DFT results

[DD-PBE0 on HSE06 geometries] bixbyite In2O3 [Ia-3, no. 206], nearest-neighbor Mg_In–F_i pair, charge -1, spin 1/2, on the In site with 6 O at a mean 2.18 Å, about C1 symmetry, nucleus: F with 2 In at 2.13 to 2.16 Å and 1 O at 2.33 Å, part of the defect, 2.33 Å from the atom with the most spin (remark: a lower, rearranged state exists): Fermi contact hyperfine constant for ¹⁹F = 107 MHz, anisotropic hf coupling A_aniso of ¹⁹F (A∥ = A_iso + 2A_aniso) = 104 MHz, spin density integrated over the atom's Voronoi cell = 0.050 electrons
[hybrid DFT (HSE06)] monoclinic ZrO2 [P2_1/c, no. 14], nearest-neighbor F_O–Nb_Zr pair, charge +1, spin 1/2, on the O site with 3 Zr at a mean 2.09 Å, about C1 symmetry, nucleus: F with 2 Zr at 2.15 to 2.28 Å and 1 Nb at 2.23 Å, part of the defect, 2.23 Å from the atom with the most spin (remark: in a test radical the isotropic part was over 25% off the all-electron value): Fermi contact hyperfine constant for ¹⁹F = 5.14 MHz, anisotropic hf coupling A_aniso of ¹⁹F (A∥ = A_iso + 2A_aniso) = 22.3 MHz
[hybrid DFT (HSE06)] 4H-SiC [P63mc], F on C's site next to vanadium (V, which isn't a vacancy) on Si's site, 4H polytype, charge -1, spin 3/2, on the hexagonal site of Si and the quasi-cubic site of C, about Cs symmetry, nucleus: F with 1 Si at 1.62 Å and 1 V at 1.97 Å, part of the defect, 1.97 Å from the atom with the most spin (remark: in a test radical the isotropic part was over 25% off the all-electron value): Fermi contact hyperfine constant for ¹⁹F = 10.4 MHz, anisotropic hf coupling A_aniso of ¹⁹F (A∥ = A_iso + 2A_aniso) = 21.3 MHz
[hybrid DFT (HSE06)] HfO2 [Pca21], C on O's site next to F on O's site, charge 0, spin 1/2, on the O site with 3 Hf at a mean 2.10 Å and the O site with 4 Hf at a mean 2.18 Å, about C1 symmetry, nucleus: F with 3 Hf at 2.19 to 2.29 Å and 1 O at 2.44 Å, part of the defect, 2.79 Å from the atom with the most spin (remark: this charge is never the stable one; the electron may be partly the host's own; in a test radical the isotropic part was over 25% off the all-electron value): Fermi contact hyperfine constant for ¹⁹F = -5.81 MHz, anisotropic hf coupling A_aniso of ¹⁹F (A∥ = A_iso + 2A_aniso) = 3.00 MHz
[r2SCAN on HSE06 geometries] alpha-Al2O3 [R-3c], F on O's site next to N on O's site, charge -1, spin 1/2, about C1 symmetry, nucleus: F with 3 Al at 1.75 to 2.10 Å, part of the defect, 2.41 Å from the atom with the most spin (remark: this charge is never the stable one; in a test radical the isotropic part was over 25% off the all-electron value): Fermi contact hyperfine constant for ¹⁹F = 1804 MHz, anisotropic hf coupling A_aniso of ¹⁹F (A∥ = A_iso + 2A_aniso) = 94.7 MHz
[PBEsol on HSE06 geometries] zircon-type HfSiO4, nearest-neighbor F_O–V_O pair, charge -2, spin 1/2, about Cs symmetry, nucleus: F with 2 Hf at 2.06 to 2.23 Å, part of the defect, 4.36 Å from the atom with the most spin (remark: in a test radical the isotropic part was over 25% off the all-electron value): Fermi contact hyperfine constant for ¹⁹F = -23.2 MHz, anisotropic hf coupling A_aniso of ¹⁹F (A∥ = A_iso + 2A_aniso) = -2.33 MHz